{"formula": "GaN", "case": "Fe_Ga–Li_i center, charge 0, Cs symmetry, local vibrational mode: the 2nd highest of 6, mostly of atoms other than the defect's Li", "xc": "r2SCAN", "remark": "may lie within the host's longitudinal optical band", "harmonic frequency shift on replacing the defect's ⁷Li with ⁶Li [cm-1]": 5.6}